Relaxed structures from a DFT study of In on Ge's site at the Lomer edge dislocation in Ge (Fd-3m)

They can include metastable forms and reference structures, such as a clean host or a free molecule. Learned potentials proposed many of the starting structures, and made any amorphous part.

The defect in the dipole's cell (Ge559In, charge -1), relaxed in r2SCAN:
560
Lattice="19.962 -20.1924 -2.0262 19.9653 20.1924 1.9898 0 0 16.0607" pbc="T T T"
Ge 20.046 -18.035 -0.018
Ge 22.151 -16.59 -0.021
Ge 18.17 -16.548 -0.018
Ge 20.486 -12.27 -0.019
Ge 24.498 -12.27 -0.024
Ge 16.584 -12.209 -0.015
Ge 12.656 -12.086 -0.013
Ge 10.643 -10.764 -0.011
Ge 14.659 -10.764 -0.014
Ge 18.557 -10.792 -0.016
Ge 22.496 -10.82 -0.022
Ge 26.566 -10.847 -0.025
Ge 8.642 -6.772 -0.007
Ge 12.639 -6.771 -0.012
Ge 16.516 -6.608 -0.014
Ge 20.391 -6.491 -0.019
Ge 24.424 -6.451 -0.023
Ge 28.557 -6.306 -0.026
Ge 32.663 -6.307 -0.028
Ge 10.639 -5.476 -0.01
Ge 6.772 -5.269 -0.007
Ge 14.503 -5.266 -0.012
Ge 18.351 -5.057 -0.017
Ge 22.332 -5.034 -0.02
Ge 26.397 -4.957 -0.025
Ge 34.829 -4.962 -0.031
Ge 30.611 -4.775 -0.029
Ge 9.396 -1.312 -0.009
Ge 11.888 -1.314 -0.011
Ge 5.638 -0.818 -0.003
Ge 15.65 -0.822 -0.016
Ge 1.605 -0.747 -0.003
Ge 19.684 -0.747 -0.018
Ge 23.725 -0.695 -0.021
Ge 37.493 -0.691 -0.036
Ge 27.83 -0.557 -0.025
Ge 33.393 -0.554 -0.032
Ge 20.882 13.77 1.909
Ge 19.684 -19.443 1.991
Ge 22.332 -15.156 1.986
Ge 18.353 -15.13 1.99
Ge 20.392 -13.697 1.988
Ge 24.423 -13.737 1.983
Ge 16.516 -13.58 1.993
Ge 10.657 -9.428 1.997
Ge 14.665 -9.424 1.994
Ge 18.558 -9.397 1.992
Ge 22.495 -9.367 1.985
Ge 26.561 -9.342 1.982
Ge 30.591 -9.333 1.98
Ge 8.649 -8.106 1.999
Ge 12.663 -8.102 1.996
Ge 16.587 -7.978 1.993
Ge 20.485 -7.918 1.989
Ge 24.494 -7.918 1.984
Ge 28.57 -7.826 1.981
Ge 10.641 -4.174 1.998
Ge 6.865 -3.904 1.999
Ge 14.417 -3.905 1.996
Ge 18.169 -3.639 1.99
Ge 22.152 -3.599 1.987
Ge 26.267 -3.494 1.983
Ge 34.958 -3.497 1.976
Ge 30.613 -3.239 1.979
Ge 8.868 -2.6 1.998
Ge 12.414 -2.602 1.997
Ge 5.188 -2.217 2.003
Ge 16.094 -2.219 1.992
Ge 20.045 -2.154 1.99
Ge 24.068 -2.111 1.987
Ge 37.158 -2.115 1.972
Ge 28.24 -1.971 1.983
Ge 32.985 -1.972 1.976
Ge 8.275 1.972 2.001
Ge 13.012 1.968 1.994
Ge 4.105 2.113 2.005
Ge 17.184 2.112 1.99
Ge 21.206 2.156 1.987
Ge 25.156 2.217 1.984
Ge 36.061 2.226 1.974
Ge 28.84 2.596 1.979
Ge 32.384 2.6 1.979
Ge 10.641 3.24 1.998
Ge 6.302 3.496 2.001
Ge 14.981 3.492 1.994
Ge 19.098 3.601 1.991
Ge 23.083 3.642 1.987
Ge 26.837 3.899 1.98
Ge 34.383 3.91 1.977
Ge 30.61 4.173 1.979
Ge 8.618 7.828 1.999
Ge 12.669 7.827 1.995
Ge 16.741 7.896 1.975
Ge 20.766 7.927 1.991
Ge 24.682 7.952 1.964
Ge 28.597 8.102 1.98
Ge 10.642 9.335 1.999
Ge 14.681 9.341 1.997
Ge 18.724 9.346 1.993
Ge 22.726 9.373 1.983
Ge 26.591 9.422 1.984
Ge 24.724 13.582 1.991
Ge 16.845 13.735 2
Ge 18.928 15.183 1.957
Ge 22.909 15.167 1.953
Ge 20.046 -18.032 3.997
Ge 22.152 -16.589 3.994
Ge 18.169 -16.546 3.998
Ge 20.487 -12.269 3.996
Ge 24.498 -12.27 3.991
Ge 16.584 -12.208 4
Ge 12.655 -12.085 4.002
Ge 10.642 -10.764 4.005
Ge 14.659 -10.763 4.001
Ge 18.557 -10.791 3.999
Ge 22.496 -10.82 3.993
Ge 26.566 -10.846 3.989
Ge 8.642 -6.772 4.005
Ge 12.638 -6.771 4.003
Ge 16.516 -6.608 4.001
Ge 20.391 -6.491 3.996
Ge 24.424 -6.451 3.991
Ge 28.557 -6.305 3.988
Ge 32.662 -6.306 3.985
Ge 10.639 -5.475 4.006
Ge 6.772 -5.269 4.005
Ge 14.503 -5.266 4.003
Ge 18.351 -5.056 3.998
Ge 22.331 -5.033 3.995
Ge 26.397 -4.956 3.991
Ge 34.829 -4.962 3.983
Ge 30.61 -4.774 3.988
Ge 9.396 -1.312 4.005
Ge 11.888 -1.313 4.005
Ge 5.638 -0.818 4.01
Ge 15.65 -0.821 4
Ge 1.605 -0.747 4.013
Ge 19.684 -0.746 3.998
Ge 23.725 -0.694 3.995
Ge 37.493 -0.691 3.979
Ge 27.83 -0.556 3.991
Ge 33.393 -0.554 3.983
Ge 7.864 0.557 4.008
Ge 13.42 0.553 4.002
Ge 3.76 0.695 4.013
Ge 17.525 0.695 3.998
Ge 21.568 0.749 3.995
Ge 25.602 0.821 3.993
Ge 35.62 0.827 3.98
Ge 29.367 1.309 3.987
Ge 31.859 1.311 3.986
Ge 10.645 4.777 4.006
Ge 6.435 4.959 4.009
Ge 14.854 4.954 4.002
Ge 18.92 5.036 3.998
Ge 22.899 5.059 3.994
Ge 26.749 5.26 3.989
Ge 34.469 5.27 3.984
Ge 30.61 5.475 3.986
Ge 8.592 6.309 4.007
Ge 12.695 6.308 4.004
Ge 16.823 6.451 4.001
Ge 20.86 6.495 3.997
Ge 24.74 6.605 3.991
Ge 28.611 6.771 3.989
Ge 32.605 6.777 3.985
Ge 22.761 10.725 3.992
Ge 18.668 10.756 4.001
Ge 26.617 10.769 3.99
Ge 14.652 10.853 4.003
Ge 16.722 12.247 4.001
Ge 24.683 12.189 3.991
In 20.746 12.284 3.997
Ge 12.647 12.364 4.005
Ge 23.083 16.55 3.994
Ge 19.108 16.581 3.998
Ge 21.206 18.037 3.995
Ge 19.684 -19.437 6.007
Ge 22.333 -15.154 6.001
Ge 18.353 -15.127 6.005
Ge 20.392 -13.696 6.003
Ge 24.423 -13.736 5.999
Ge 16.516 -13.578 6.008
Ge 10.639 -9.426 6.012
Ge 14.658 -9.423 6.009
Ge 18.556 -9.397 6.007
Ge 22.497 -9.367 6
Ge 26.569 -9.342 5.997
Ge 30.61 -9.333 5.994
Ge 8.625 -8.104 6.013
Ge 12.652 -8.103 6.01
Ge 16.583 -7.979 6.008
Ge 20.485 -7.918 6.004
Ge 24.499 -7.918 5.999
Ge 28.583 -7.825 5.996
Ge 10.643 -4.174 6.013
Ge 6.866 -3.902 6.011
Ge 14.418 -3.905 6.011
Ge 18.169 -3.639 6.005
Ge 22.152 -3.599 6.002
Ge 26.267 -3.493 5.998
Ge 34.953 -3.493 5.991
Ge 30.61 -3.237 5.995
Ge 8.87 -2.6 6.013
Ge 12.415 -2.602 6.013
Ge 5.204 -2.198 6.029
Ge 16.094 -2.219 6.008
Ge 20.045 -2.154 6.005
Ge 24.067 -2.111 6.002
Ge 37.136 -2.087 6.001
Ge 28.239 -1.971 5.998
Ge 32.982 -1.969 5.991
Ge 8.276 1.973 6.016
Ge 13.012 1.969 6.01
Ge 4.105 2.114 6.02
Ge 17.184 2.112 6.006
Ge 21.206 2.156 6.003
Ge 25.156 2.218 6
Ge 36.061 2.225 5.989
Ge 28.84 2.597 5.995
Ge 32.383 2.6 5.994
Ge 10.641 3.241 6.013
Ge 6.302 3.497 6.016
Ge 14.981 3.492 6.011
Ge 19.098 3.602 6.006
Ge 23.083 3.642 6.002
Ge 26.837 3.899 5.997
Ge 34.383 3.91 5.992
Ge 30.61 4.174 5.994
Ge 8.618 7.829 6.015
Ge 12.669 7.827 6.014
Ge 16.739 7.894 6.029
Ge 20.765 7.927 6.001
Ge 24.682 7.951 6.018
Ge 28.596 8.102 5.997
Ge 10.642 9.335 6.013
Ge 14.68 9.341 6.009
Ge 18.722 9.344 6.007
Ge 22.726 9.372 6.002
Ge 26.591 9.422 5.996
Ge 24.724 13.581 5.991
Ge 16.843 13.735 6.003
Ge 18.926 15.183 6.038
Ge 22.908 15.165 6.032
Ge 20.879 13.77 6.086
Ge 20.047 -18.027 8.012
Ge 22.152 -16.586 8.009
Ge 18.17 -16.541 8.013
Ge 20.487 -12.269 8.011
Ge 24.5 -12.269 8.007
Ge 16.583 -12.208 8.016
Ge 12.653 -12.084 8.018
Ge 10.639 -10.762 8.02
Ge 14.657 -10.763 8.017
Ge 18.556 -10.791 8.014
Ge 22.497 -10.819 8.008
Ge 26.569 -10.846 8.005
Ge 8.64 -6.773 8.02
Ge 12.637 -6.772 8.018
Ge 16.515 -6.609 8.016
Ge 20.391 -6.491 8.011
Ge 24.425 -6.451 8.006
Ge 28.559 -6.306 8.003
Ge 32.665 -6.307 8
Ge 10.638 -5.476 8.02
Ge 6.777 -5.263 8.02
Ge 14.502 -5.267 8.018
Ge 18.351 -5.057 8.013
Ge 22.332 -5.034 8.009
Ge 26.399 -4.957 8.005
Ge 34.824 -4.956 7.998
Ge 30.612 -4.774 8.002
Ge 9.397 -1.311 8.02
Ge 11.889 -1.314 8.02
Ge 5.648 -0.809 8.033
Ge 15.65 -0.822 8.015
Ge 1.605 -0.74 8.029
Ge 19.684 -0.747 8.013
Ge 23.725 -0.694 8.01
Ge 37.486 -0.673 8.003
Ge 27.83 -0.556 8.006
Ge 33.392 -0.551 7.999
Ge 7.871 0.563 8.027
Ge 13.42 0.554 8.018
Ge 3.763 0.699 8.029
Ge 17.525 0.694 8.014
Ge 21.567 0.748 8.01
Ge 25.601 0.821 8.008
Ge 35.613 0.839 8.003
Ge 29.366 1.309 8.003
Ge 31.858 1.313 8.002
Ge 10.645 4.777 8.021
Ge 14.846 4.944 8.026
Ge 6.435 4.96 8.024
Ge 18.92 5.033 8.015
Ge 22.899 5.057 8.011
Ge 26.759 5.249 8.013
Ge 34.468 5.274 7.998
Ge 30.611 5.474 8.003
Ge 8.592 6.31 8.022
Ge 12.693 6.307 8.02
Ge 16.814 6.433 8.027
Ge 20.859 6.496 8.007
Ge 24.751 6.588 8.019
Ge 28.612 6.77 8.005
Ge 32.604 6.778 8
Ge 14.69 10.848 8.016
Ge 18.765 10.825 8.003
Ge 22.689 10.795 7.996
Ge 26.587 10.765 8.003
Ge 24.663 12.213 8.002
Ge 16.76 12.272 8.013
Ge 20.77 12.298 8.031
Ge 12.675 12.366 8.019
Ge 19.082 16.621 8.026
Ge 23.107 16.578 8.023
Ge 21.208 18.042 8.014
Ge 19.685 -19.437 10.017
Ge 22.333 -15.153 10.018
Ge 18.353 -15.127 10.022
Ge 20.392 -13.695 10.019
Ge 24.424 -13.736 10.014
Ge 16.515 -13.577 10.025
Ge 10.638 -9.426 10.028
Ge 14.657 -9.423 10.024
Ge 18.556 -9.397 10.022
Ge 22.498 -9.367 10.016
Ge 26.57 -9.342 10.013
Ge 30.612 -9.333 10.01
Ge 8.624 -8.102 10.03
Ge 12.651 -8.102 10.026
Ge 16.583 -7.979 10.024
Ge 20.485 -7.918 10.019
Ge 24.499 -7.918 10.014
Ge 28.584 -7.825 10.011
Ge 10.64 -4.175 10.027
Ge 6.867 -3.903 10.029
Ge 14.417 -3.906 10.026
Ge 18.168 -3.641 10.02
Ge 22.152 -3.6 10.017
Ge 26.267 -3.495 10.013
Ge 34.955 -3.493 10.006
Ge 30.612 -3.238 10.01
Ge 8.869 -2.598 10.028
Ge 12.414 -2.604 10.027
Ge 5.194 -2.212 10.033
Ge 16.093 -2.22 10.022
Ge 20.045 -2.156 10.02
Ge 24.068 -2.113 10.017
Ge 37.15 -2.104 10.002
Ge 28.239 -1.972 10.013
Ge 32.984 -1.969 10.006
Ge 8.282 1.979 10.031
Ge 13.01 1.965 10.028
Ge 4.106 2.118 10.035
Ge 17.184 2.111 10.022
Ge 21.206 2.153 10.019
Ge 25.156 2.216 10.017
Ge 36.057 2.24 10.005
Ge 28.843 2.592 10.014
Ge 32.385 2.602 10.01
Ge 10.643 3.243 10.03
Ge 6.305 3.498 10.032
Ge 14.978 3.486 10.031
Ge 19.1 3.599 10.022
Ge 23.082 3.639 10.018
Ge 26.841 3.893 10.018
Ge 34.379 3.919 10.008
Ge 30.609 4.173 10.011
Ge 8.621 7.829 10.03
Ge 12.674 7.828 10.027
Ge 16.757 7.918 10.023
Ge 20.767 7.921 10.016
Ge 24.666 7.978 10.013
Ge 28.594 8.103 10.012
Ge 10.647 9.336 10.028
Ge 14.687 9.344 10.024
Ge 18.757 9.374 10.015
Ge 22.695 9.404 10.008
Ge 26.589 9.426 10.012
Ge 24.733 13.583 10.011
Ge 16.836 13.74 10.022
Ge 20.864 13.698 10.036
Ge 22.9 15.141 10.017
Ge 18.925 15.164 10.02
Ge 20.047 -18.033 12.027
Ge 22.152 -16.589 12.024
Ge 18.17 -16.546 12.027
Ge 20.487 -12.269 12.027
Ge 24.5 -12.269 12.022
Ge 16.583 -12.207 12.032
Ge 12.652 -12.083 12.034
Ge 10.638 -10.761 12.036
Ge 14.657 -10.762 12.032
Ge 18.557 -10.791 12.03
Ge 22.497 -10.819 12.024
Ge 26.569 -10.846 12.02
Ge 8.64 -6.773 12.039
Ge 12.637 -6.772 12.034
Ge 16.515 -6.609 12.031
Ge 20.391 -6.491 12.026
Ge 24.425 -6.451 12.022
Ge 28.559 -6.306 12.019
Ge 32.665 -6.307 12.017
Ge 10.638 -5.476 12.036
Ge 6.777 -5.263 12.039
Ge 14.502 -5.267 12.033
Ge 18.351 -5.057 12.028
Ge 22.332 -5.034 12.025
Ge 26.399 -4.957 12.021
Ge 34.824 -4.956 12.014
Ge 30.612 -4.774 12.018
Ge 9.397 -1.312 12.036
Ge 11.887 -1.318 12.035
Ge 5.648 -0.808 12.034
Ge 15.649 -0.823 12.03
Ge 1.605 -0.74 12.041
Ge 19.683 -0.749 12.028
Ge 23.725 -0.697 12.025
Ge 37.487 -0.674 12.001
Ge 27.83 -0.559 12.021
Ge 33.395 -0.553 12.013
Ge 13.417 0.548 12.032
Ge 7.872 0.562 12.035
Ge 3.763 0.698 12.041
Ge 17.525 0.692 12.028
Ge 21.568 0.744 12.025
Ge 25.601 0.818 12.023
Ge 35.615 0.839 12.005
Ge 29.372 1.301 12.017
Ge 31.862 1.311 12.017
Ge 10.647 4.778 12.037
Ge 6.436 4.96 12.04
Ge 14.856 4.956 12.033
Ge 18.921 5.035 12.028
Ge 22.899 5.058 12.025
Ge 26.747 5.263 12.02
Ge 34.467 5.275 12.018
Ge 30.609 5.476 12.018
Ge 8.594 6.31 12.038
Ge 12.697 6.309 12.035
Ge 16.828 6.454 12.032
Ge 20.861 6.496 12.027
Ge 24.736 6.609 12.021
Ge 28.61 6.772 12.019
Ge 32.602 6.779 12.017
Ge 14.691 10.848 12.034
Ge 18.758 10.819 12.03
Ge 22.692 10.792 12.023
Ge 26.587 10.765 12.021
Ge 24.662 12.215 12.021
Ge 16.759 12.274 12.032
Ge 20.764 12.277 12.027
Ge 12.676 12.366 12.035
Ge 19.101 16.596 12.029
Ge 23.088 16.555 12.025
Ge 21.208 18.041 12.025
Ge 19.684 -19.443 14.034
Ge 22.333 -15.156 14.032
Ge 18.353 -15.13 14.036
Ge 20.392 -13.697 14.033
Ge 24.423 -13.738 14.029
Ge 16.516 -13.58 14.039
Ge 10.639 -9.426 14.044
Ge 14.658 -9.423 14.04
Ge 18.557 -9.397 14.038
Ge 22.497 -9.367 14.031
Ge 26.57 -9.342 14.028
Ge 30.61 -9.333 14.026
Ge 8.625 -8.103 14.046
Ge 12.652 -8.102 14.042
Ge 16.583 -7.979 14.039
Ge 20.485 -7.918 14.035
Ge 24.499 -7.918 14.03
Ge 28.583 -7.825 14.027
Ge 10.642 -4.175 14.043
Ge 6.866 -3.902 14.048
Ge 14.418 -3.905 14.041
Ge 18.169 -3.64 14.035
Ge 22.151 -3.6 14.032
Ge 26.267 -3.494 14.028
Ge 34.953 -3.494 14.023
Ge 30.611 -3.237 14.025
Ge 8.87 -2.6 14.044
Ge 12.415 -2.603 14.043
Ge 5.205 -2.197 14.036
Ge 16.094 -2.22 14.038
Ge 20.045 -2.155 14.035
Ge 24.067 -2.113 14.033
Ge 37.137 -2.087 14.003
Ge 28.239 -1.972 14.029
Ge 32.983 -1.97 14.021
Ge 8.276 1.973 14.046
Ge 13.01 1.965 14.037
Ge 17.184 2.111 14.035
Ge 21.206 2.153 14.031
Ge 25.156 2.216 14.029
Ge 36.062 2.225 14.02
Ge 28.844 2.591 14.021
Ge 32.385 2.599 14.024
Ge 10.641 3.24 14.043
Ge 6.302 3.497 14.046
Ge 14.979 3.486 14.036
Ge 19.1 3.599 14.035
Ge 23.082 3.639 14.032
Ge 26.842 3.893 14.02
Ge 34.384 3.909 14.023
Ge 30.611 4.172 14.024
Ge 8.621 7.829 14.045
Ge 12.674 7.828 14.043
Ge 16.757 7.918 14.041
Ge 20.767 7.921 14.036
Ge 24.666 7.978 14.029
Ge 28.594 8.103 14.027
Ge 10.647 9.337 14.044
Ge 14.688 9.345 14.043
Ge 18.757 9.374 14.045
Ge 22.695 9.404 14.038
Ge 26.589 9.426 14.03
Ge 24.733 13.584 14.031
Ge 16.836 13.74 14.041
Ge 20.864 13.698 14.018
Ge 22.9 15.141 14.031
Ge 18.925 15.164 14.036
Ge 4.105 2.114 14.05
Ge 13.419 0.553 16.047
Ge 17.525 0.694 16.043
Ge 21.568 0.747 16.04
Ge 25.602 0.821 16.038
Ge 35.62 0.827 16.028
Ge 29.367 1.308 16.032
Ge 31.859 1.311 16.032
Ge 14.846 4.945 16.041
Ge 18.92 5.033 16.041
Ge 22.899 5.057 16.038
Ge 26.759 5.249 16.026
Ge 34.47 5.27 16.03
Ge 30.611 5.474 16.031
Ge 12.693 6.306 16.049
Ge 16.815 6.434 16.037
Ge 20.859 6.496 16.047
Ge 24.751 6.588 16.023
Ge 28.613 6.77 16.033
Ge 32.605 6.776 16.03
Ge 22.689 10.796 16.049
Ge 26.587 10.765 16.039
Ge 24.662 12.214 16.041
Ge 20.771 12.298 16.022
Ge 19.083 16.621 16.031
Ge 23.108 16.581 16.025
Ge 21.208 18.042 16.035
Ge 7.865 0.557 16.054
Ge 3.76 0.695 16.058
Ge 10.644 4.776 16.051
Ge 6.435 4.959 16.054
Ge 8.591 6.309 16.052
Ge 14.691 10.849 16.051
Ge 18.766 10.826 16.057
Ge 16.761 12.273 16.05
Ge 12.675 12.366 16.051
